Simulation summary

cubic Zr₃Cd [Pm3̄m] was studied in HISS (remark: doubtful: the k-mesh, or the interpolation on it, may be too coarse), where its density of electronic states g(E) within roughly 0.2 eV on either side of the Fermi level equals 0.927 states/eV per atom and its mean carrier speed at the Fermi energy equals 2.974 10⁵ m/s.
Within r2SCAN+rVV10, MgZn5 [P-6m2] (on the lattice of MgAl5) is found to have a density of electronic states g(E) within roughly 0.2 eV on either side of the Fermi level of 0.280 states/eV per atom.
Within AM05, orthorhombic TaPdIn [Cmcm] is found to have a density of electronic states g(E) within roughly 0.2 eV on either side of the Fermi level of 0.435 states/eV per atom.
tetragonal Ti₃W₂Al [P4/mmm] was studied in WC, where its density of electronic states g(E) within roughly 0.2 eV on either side of the Fermi level equals 0.931 states/eV per atom.
Within MS2, tetragonal AgPt₂Ga [I4/mmm] (same cell size and shape as MgPt₂Ga) is found to have a density of electronic states g(E) within roughly 0.2 eV on either side of the Fermi level of 0.258 states/eV per atom and a mean carrier speed at the Fermi energy of 9.767 10⁵ m/s.
Within optB86b-vdW, trigonal Mg₂V₄CN [P3̄m1] is found to have a density of electronic states g(E) within roughly 0.2 eV on either side of the Fermi level of 0.613 states/eV per atom.
Within DFT (LDA), LaInC [P4/nmm] (on the lattice of LaInO) (remark: doubtful) is found to have a density of electronic states g(E) within roughly 0.2 eV on either side of the Fermi level of 0.830 states/eV per atom.
Within optB88-vdW, CaNiGeSi2 [I4mm] is found to have a density of electronic states g(E) within roughly 0.2 eV on either side of the Fermi level of 0.295 states/eV per atom.